Simulation summary

An ordered monolayer of the aminosilane C22H49NSi (O-H* + R-SiMe2(NMe2) → O-SiMe2R* + HNMe2, R = octadecyl) on hydroxylated rutile SnO2(110), with 4.7 terminal OH and 4.7 bridging OH per nm² (3.11 molecules/nm², 2 per cell) was studied in rev-vdW-DF2 (remark: this kind of calculation missed its lab check; sensitive to the slab's thickness; such changes were mostly too negative), where its work function shift ΔΦ on coating (vacuum-level step, excluding band bending) equals -0.46 eV.

Within optB88-vdW on rev-vdW-DF2 geometries, an ordered monolayer of the thiol C12H23F3S (R-SH → RS* + ½ H2, R = 12,12,12-trifluorododecyl) on clean Ir(111) (3.93 molecules/nm², 1 per cell) (remark: this kind of calculation missed its lab check; such changes were mostly too negative; noisy by about 0.05 eV) is found to have a work function change upon coating of -0.79 eV.